Compound  Space group  Case  Theory  Result
NbFe4Pd  F-43m  -  PBEsol+DMFT  maximum PM-phase persistent d-shell moment 1.425 μB; instantaneous d-shell moment (maximum over sites) 2.213 μB; quasiparticle mass enhancement factor m*/mb 3.311
Ti4IrZn3  P4/mmm  -  PBEsol+DMFT  maximum PM-phase persistent d-shell moment 0.196 μB; instantaneous d-shell moment (maximum over sites) 1.700 μB; quasiparticle mass enhancement factor m*/mb 1.221
CoPt3  C2/m  +3.6% biaxial strain in the (001) plane  PBEsol+DMFT  maximum PM-phase persistent d-shell moment 1.831 μB; instantaneous d-shell moment (maximum over sites) 1.999 μB
Ti3Zn2Ge  P4/mmm  -  PBEsol+DMFT  maximum PM-phase persistent d-shell moment 0.522 μB; instantaneous d-shell moment (maximum over sites) 1.765 μB; quasiparticle mass enhancement factor m*/mb 1.426
ordered FeAl0.5Ga0.5Ge  P4mm  -  PBEsol+DMFT  maximum PM-phase persistent d-shell moment 0.263 μB; instantaneous d-shell moment (maximum over sites) 1.679 μB; quasiparticle mass enhancement factor m*/mb 1.353
Ta2Nb2VN5  P-6m2  -  PBEsol+DMFT  maximum PM-phase persistent d-shell moment 0.039 μB; instantaneous d-shell moment (maximum over sites) 1.689 μB; quasiparticle mass enhancement factor m*/mb 1.122
HfRh2Pt  P4/mmm  -  PBEsol+DMFT  maximum PM-phase persistent d-shell moment 0.089 μB; instantaneous d-shell moment (maximum over sites) 1.236 μB; quasiparticle mass enhancement factor m*/mb 1.115
MnGa4  Im-3m  -  PBEsol+DMFT  maximum PM-phase persistent d-shell moment 0.681 μB; instantaneous d-shell moment (maximum over sites) 2.010 μB; quasiparticle mass enhancement factor m*/mb 1.718
ordered Hf0.5Zr0.25Ti0.25N  Cmmm  -  PBEsol+DMFT  maximum PM-phase persistent d-shell moment 0.131 μB; instantaneous d-shell moment (maximum over sites) 1.426 μB; quasiparticle mass enhancement factor m*/mb 1.098
hexagonal FeGe  -  -3.6% uniaxial strain along [1-100]  PBEsol+DMFT  maximum PM-phase persistent d-shell moment 1.512 μB; instantaneous d-shell moment (maximum over sites) 2.133 μB
FeCo2Ga  Fm-3m  -0.75% uniaxial strain along [111]  PBEsol+DMFT  maximum PM-phase persistent d-shell moment 2.597 μB; instantaneous d-shell moment (maximum over sites) 2.798 μB
Pd2Co3In3  P-62m  -  PBEsol+DMFT  maximum PM-phase persistent d-shell moment 1.332 μB; instantaneous d-shell moment (maximum over sites) 1.745 μB; quasiparticle mass enhancement factor m*/mb 4.736